{"formula": "alpha-quartz SiO2", "sg": "P3221", "case": "interstitial O, in its lowest form at each charge", "xc": "DFT-HSE06", "remark": "not checked against measurements", "transition level above valence band (-1/-2) [eV]": 4.40, "pressure coefficient of the transition level's height above the valence band (-1/-2) [meV/GPa]": 119, "pressure coefficient of the transition level's depth below the conduction band (-1/-2) [meV/GPa]": -14}
{"formula": "gas-phase reaction Al(CH3)2Br → Al(CH2)Br + CH4", "xc": "PBE0-D3(BJ)", "remark": "not checked against measurements", "reaction enthalpy at 298 K [kJ/mol]": 292.2, "reaction entropy at 298 K and 1 bar [J/(mol K)]": 123}
{"formula": "organosilicate glass (SiCOH) with CH2 as a quarter of its bridges (modelled as Si32C16O48H32)", "case": "one Cl2 molecule, at one cell's lowest site, centred 2.44 Å from the nearest atom of the undisturbed glass, closest contact Cl to H 2.62 Å", "xc": "PBE0-D3(BJ) on r²SCAN+rVV10 geometries", "remark": "not checked against measurements; the glass is a bond-switching model; for the intact gas, which may also react with the glass", "solution energy (from the free gas, negative if bound) [eV]": -0.46}
{"formula": "porous organosilicate glass (SiCOH) with two methyl groups to three Si (modelled as Si27C18O45H54)", "case": "one Ar atom", "xc": "rev-vdW-DF2 on r²SCAN+rVV10 geometries", "remark": "not checked against measurements; the glass is a bond-switching model; in some cells the top is approximate, as no saddle converged", "barrier to permeation (highest point of the easiest path through the glass, relative to the free gas, median over 5 cells) [eV]": -0.09, "barrier to diffusion (highest point of the easiest path through the glass, relative to the lowest site, median over 5 cells) [eV]": 0.09}
{"formula": "amorphous In-Ga-Zn oxide (In:Ga:Zn = 2:1:2)", "case": "In atom (neighbours O at 2.12, 2.15, 2.17, 2.20 and 2.24 Å; nearest metal Ga at 2.96 Å; 2.19 Å from the defect) at an O vacancy (charge +1; the missing O was bonded to 2 In and 2 Zn; nearest metals Zn at 1.8 Å, Zn at 1.9 Å, In at 2.2 Å, In at 2.6 Å and Ga at 3.3 Å)", "xc": "DFT-r2SCAN", "remark": "a learned potential made the glass; it may ionize in a larger cell; this form is never the stable one in HSE06", "net s spin on the atom (in its PAW sphere) [electrons]": 0.009, "net p spin on the atom (in its PAW sphere) [electrons]": 0.010, "net d spin on the atom (in its PAW sphere) [electrons]": 0.006}
{"formula": "m-HfO2", "case": "C_{O}–H_{i} pair, 3-coordinate O site, mean O–Hf bond length 2.08 Å, spin-only moments 1 μB (charge +2) and 0 μB (charge +1)", "xc": "HSE06 + one-dimensional multiphonon theory", "remark": "it has rearranged away from the named sites; one charge is never the lowest (negative U); other routes probably dominate; such values missed their lab check badly, and real capture can be far faster", "direct multiphonon capture cross-section at 300 K (electron capture at charge +2) [cm²]": 9.3e-24, "direct multiphonon capture cross-section at 450 K (electron capture at charge +2) [cm²]": 1.6e-22, "direct multiphonon capture coefficient at 300 K (electron capture at charge +2) [cm³/s]": 8.7e-17, "activation energy of the capture cross-section near 300 K (electron capture at charge +2) [eV]": 0.15}
{"formula": "cyclo[C(CHCH2)CHCHCHCHCH] adsorbed on Ru(0001) precovered with 2.0 CN per nm²", "case": "slab cell with a surface area of 1.02 nm²", "xc": "r²SCAN+rVV10//rev-vdW-DF2", "remark": "the same calculation in rev-vdW-DF2 missed its lab check on clean surfaces", "adsorption energy (negative if bound) [eV]": -4.50, "change in adsorption energy from the clean surface (positive if weaker) [eV]": -0.19}
{"formula": "rutile GeO2", "sg": "#136", "case": "Cl_{i}", "xc": "DD-RSH-CAM", "remark": "a lower state may be missing; a further charge may be stable; this method missed its lab check", "highest stable charge [e]": 3, "lowest stable charge [e]": -1}
{"formula": "Zn-Si co-doped wurtzite AlN with 8.33% Zn and 8.33% Si on the cation sites", "case": "(0001) film, +1% epitaxial strain, one Al40Zn4Si4N48 SQS supercell", "xc": "DFT-PBEsol", "remark": "the same calculation in r2SCAN+rVV10 missed its lab check", "electromechanical coupling kt² [%]": 8.6}
{"formula": "GaAs(110) surface with each top-layer Ga capped by one OH and each top-layer As by one H", "case": "band of the As-H stretch of AsH bonded to three Ga (6 modes per cell), 1.4 nm² per periodic cell", "xc": "DFT-PBEsol", "remark": "not checked against measurements", "infrared intensity (per cell, field normal to the surface) [km/mol]": 15}
{"formula": "aqueous reaction in which H3PO4 breaks the Sn-O bond of the Sn(OH)3-OSn(OH)2CH3 cluster (a model for a tin-oxo metal oxide resist)", "case": "microsolvated by 3 additional H2O, etchant at 1 M, associative route (new group binds the metal first), not the lowest identified", "xc": "ωB97M-V/C-PCM//B3LYP-D4", "remark": "this method missed its lab check; rough, as a constrained structure stands in for a saddle; the metal has fewer neighbors than in many solids, so may react far more easily than its film; the metal may hold too few waters; ωB97M-V's barriers on metals are below measured ones; forms with a further bridge, which can be much lower, were left out", "Gibbs energy barrier at 25 °C (largest rise from the reactants or any minimum reached first) [kJ/mol]": 58.9}
{"formula": "amorphous oxide with a metal composition of In:Ga:Zn = 1:1:2", "case": "In atom (bonded to 5 O at 2.08 to 2.13 Å), defect-free, melt-quenched sample 2", "xc": "HSE06 on r²SCAN geometries", "remark": "such values missed their lab check, which had only other elements; a learned potential made the glass", "quadrupole coupling C_Q of ¹¹⁵In [MHz]": 305}
{"formula": "electron-induced dipolar dissociation of gaseous SnH2(C2H4) into H⁻ and SnH(C2H4)⁺", "xc": "PBE0-D3(BJ)//ωB97X-D3(BJ)", "remark": "not checked against measurements", "thermochemical threshold energy at 0 K [eV]": 8.53}
{"formula": "an isolated pair of neutral O and W atoms", "case": "lowest electronic state found, relative to the separate atoms", "xc": "scalar-relativistic MP2", "remark": "not checked against measurements; lacks spin-orbit coupling, which matters here", "interaction energy (1.4 Å apart) [eV]": -4.437, "interaction energy (1.5 Å apart) [eV]": -6.640}
{"formula": "zinc blende Al0.75Sc0.25N with Ge on 6.25% of the cation sites and compensating vacancies on 2.08% of the cation sites", "case": "stress-free, one quasi-random Al32Sc12Ge3N48 cell", "xc": "r²SCAN+rVV10", "mean Bader charge of Al [e]": 2.48, "mean Bader charge of Sc [e]": 1.87, "mean Bader charge of Ge [e]": 2.02, "mean Bader charge of N [e]": -2.25}
{"formula": "beta-Si3N4", "case": "B_{Si}–O_{N} pair, charge -1, spin 1/2, on the N site with 3 Si at a mean 1.74 Å, about C1 symmetry, nucleus: Si with 4 N at 1.71 to 1.74 Å, 4.56 Å from the atom with the most spin", "xc": "DFT-HSE06", "remark": "this charge is never the stable one", "net spin on the atom (in its Voronoi cell) [electrons]": 0.013, "net s spin on the atom (in its PAW sphere) [electrons]": 0.005, "net p spin on the atom (in its PAW sphere) [electrons]": 0.006, "net d spin on the atom (in its PAW sphere) [electrons]": 0.001}